DFT results

V2IrPd (P4/mmm) was studied in DFT (r2SCAN), where its unscreened free-electron (Drude) plasma energy equals 4.47 eV, its unscreened plasma energy (minimum over polarisation directions) equals 3.89 eV, its first (lowest) plasmon energy equals 11.65 eV, its −Re(ε)/Im(ε) at a wavelength of 633 nm equals 0.16, its solar absorptance at zero transmittance equals 37 % and its T_vis of a 10 nm film equals 15 %.
Mg3Sn3Zn (Cmmm) was studied in DFT (r2SCAN), where its unscreened free-electron (Drude) plasma energy equals 6.85 eV, its unscreened plasma energy (minimum over polarisation directions) equals 6.63 eV, its first (lowest) plasmon energy equals 12.80 eV, its −Re(ε)/Im(ε) at a wavelength of 633 nm equals 1.6, its solar absorptance at zero transmittance equals 20 % and its T_vis of a 10 nm film equals 25 %.
Within DFT (r2SCAN), Al6Mg2Rh (P-3m1) is found to have an unscreened free-electron (Drude) plasma energy of 4.84 eV, an unscreened plasma energy (minimum over polarisation directions) of 4.28 eV, a first (lowest) plasmon energy of 15.35 eV, a −Re(ε)/Im(ε) at a wavelength of 633 nm of 0.26, a solar absorptance at zero transmittance of 33 % and a T_vis of a 10 nm film of 16 %.
Al3Ca2Ga (R-3m) was studied in DFT (r2SCAN), where its unscreened free-electron (Drude) plasma energy equals 6.08 eV, its unscreened plasma energy (minimum over polarisation directions) equals 5.99 eV, its first (lowest) plasmon energy equals 13.26 eV, its −Re(ε)/Im(ε) at a wavelength of 633 nm equals 0.53, its solar absorptance at zero transmittance equals 33 % and its T_vis of a 10 nm film equals 31 %.